crystal, case, method, remark, "minimum segregation energy over all sites, relative to a substitutional site in bulk Ru (negative if bound) [eV]"
hcp Ru (11-21)[1-100] symmetric tilt grain boundary containing F, areal solute density 1/0.84 nm⁻², DFT-PBEsol, the same calculation in r2SCAN missed its lab check, -1.16